First-principles data

- PbGe in F$\bar{4}$3m: DFT (LDA) density 7.585 g/cm³, mean distance to the nearest neighbour 2.710 Å, lattice constant a 6.258 Å, mean distance from the Pb site to its 4 nearest neighbours 2.710 Å